First-principles data

- LuMnCoSi2(104) in P4/nmm, No. 129: DFT (PBEsol) E_surf 2.2 J/m2
- Ba(O2)Cl(212) in P-4m2, No. 115: r2SCAN meta-GGA (remark: perhaps lowered by a distortion) E_surf 0.2 J/m2
- K3TlAt4(0001) in P6_3/mmc, No. 194: r²SCAN+rVV10 E_surf 0.1 J/m2
- Fr3KPt2BiSb3(10-1) in Pm, No. 6: r²SCAN+rVV10 E_surf 0.3 J/m2
- Hf3O(10-10) in R-3c, No. 167: DFT (PBEsol) E_surf 2.2 J/m2
- Ca3P2 in R-3c, (01-12) surface: r2SCAN meta-GGA E_surf 0.6 J/m2
- ScZrTa3Os5(10-17) in R3m, No. 160: r2SCAN meta-GGA E_surf 2.5 J/m2
- FeIr2(0001) in P-3m1, No. 164: r2SCAN meta-GGA E_surf 1.8 J/m2
- Mn4OsIr2Ga(112) in Pmm2, No. 25: r2SCAN meta-GGA E_surf 2.1 J/m2
- Cs2Au2Sn(103) in I4_1/amd, No. 141: r2SCAN meta-GGA (remark: perhaps lowered by a distortion) E_surf 0.2 J/m2
- Rb2HgSn(310) in Cmcm, No. 63: r2SCAN meta-GGA E_surf 0.2 J/m2
- Ti2MoFe6(211) in I4_1/amd, No. 141: r2SCAN meta-GGA E_surf 2.7 J/m2